Simulation summary

MoSn$_{2}$ [I4/mcm, tetragonal], Ge$_{Sn}$ center, 1 of 16 replaced by GGA-PBEsol -> density of states N(E) averaged over approximately E$_{F}$ ± 0.4 eV 0.490 states/eV per atom
Pd2GeSi [P4mm], Ag substituting for Pd (10-fold site), 1 in 16 by vdW-DF3-opt1 (remark: doubtful: it includes the strain energy of another functional's geometry) -> substitution energy E$_{sub}$ 1.76 eV